Y3GaS6 (Cmc21), (111) facet, terminated by Y over S, from the bulk band edges by DFT-r2SCAN -> ionization potential (IP) 5.9 eV
cubic TiS2, (110) facet, terminated by a half layer of TiS2 over TiS2 by DFT-r2SCAN -> surface energy γ 0.6 J m⁻²
BaSb2F12 (P-1), S on F's site, site 2i at 0.24 0.4 0.55, in the growth that favours it most by r2SCAN+rVV10 with HSE06 band edges (remark: further charges may be stable) -> defect formation energy with EF halfway between the VBM and CBM 1.76 eV
Sc4In2O9 (P-3c1), chromium-on-scandium substitution (Cr_Sc), Wyckoff 4d, x = 1/3, y = 2/3, z = 0.31 by r2SCAN with HSE06 band edges -> ZPL energy for electron capture by the +1 charge state 3.58 eV, relaxation energy for electron capture in charge state +1 1.01 eV, average vibrational quantum for electron capture by a centre of charge +1 74 meV, lower limit on the Huang–Rhys factor for electron capture by a center of charge +1 13.5, classical nonradiative multiphonon (NMP) barrier for electron capture in charge state +1 1.64 eV, emission maximum assuming radiative electron capture by a center of charge +1 2.57 eV
HoPdGa (Pnma), (101) facet, terminated by HoPd over Ho by DFT-r2SCAN -> outward displacement of the outermost Ho atoms relative to the slab centre -0.16 Å, outward displacement of the outermost Pd atoms relative to the slab centre -0.35 Å
CaLa5Te6 (C2/m), (10-1) facet, terminated by CaLa5Te6 over CaLa5Te6 by r2SCAN+rVV10 -> mean tensile surface stress (τ11 + τ22)/2 1.2 N/m
TiTa3B4 (Pmm2), (100) surface, ending in TiTaB2 over Ta2B2 by DFT-r2SCAN -> work function 3.6 eV
MgZrN2 (I41/amd), niobium-on-zirconium substitution (Nb_Zr) by DD-RSH-CAM -> (0/+1) defect level above the top of the valence band 1.75 eV, (0/+1) defect level below the bottom of the conduction band 0.00 eV
Zn2VN3 (Cmc21), zinc-on-vanadium antisite defect (Zn_V) by DFT-HSE06 -> (+2/+3) defect level above the top of the valence band 0.50 eV, (+2/+3) defect level below the bottom of the conduction band 1.85 eV, (+1/+2) defect level above the top of the valence band 1.14 eV, (+1/+2) defect level below the bottom of the conduction band 1.20 eV, (-3/-2) defect level above the top of the valence band 1.89 eV, (-3/-2) defect level below the bottom of the conduction band 0.45 eV
AgMg2GaSe4 (I-42m), (110) facet, terminated by AgGaSe2 over Se and, on the other side, terminated by Se over 2 Mg by r2SCAN+rVV10 -> average surface energy of the two slab faces 0.56 J m⁻², isotropic part of the mean tensile surface stress 0.4 N/m
ZnP2S6 (C2/c), Li on Zn's site by r2SCAN with HSE06 band edges (remark: further charges may be stable) -> (-1/0) defect level above the top of the valence band 0.66 eV, (-1/0) defect level below the bottom of the conduction band 2.38 eV
cubic FeF3 (Pm-3m), (100) facet, terminated by a half layer of F over FeF2, from the bulk band edges by DFT-HSE06 -> conduction band minimum below the vacuum level 6.2 eV